First-principles data

wurtzite AlN [P63mc, no. 186], N interstitial next to S on the N site, charge 0, Cs symmetry, atom: the defect's N, with 1 S and 3 Al as neighbours by DFT (r2SCAN) → largest principal self-force constant with all other atoms frozen 34.5 eV/Å², on-site IFC (intermediate axis, other atoms fixed) 31.9 eV/Å², on-site force constant along the softest direction (all other atoms fixed) 9.93 eV/Å²